First-principles data

With r2SCAN on HSE06 geometries, we obtain for the (Zn_Si + F_i) complex in diamond cubic Si (Fd-3m, cubic) (charge +1, spin 1, about Cs symmetry, nucleus: Si with 4 Si at 2.36 to 2.37 Å, 3.69 Å from the atom with the most spin, mean of 6 alike) (remark: the ground state is unsure; not fully relaxed; sensitive to the k-mesh; the isotropic part lacks core polarization) an isotropic ²⁹Si hyperfine coupling a of -5.17 MHz and an axial ²⁹Si hyperfine coupling b (A∥ = a + 2b) of -1.82 MHz.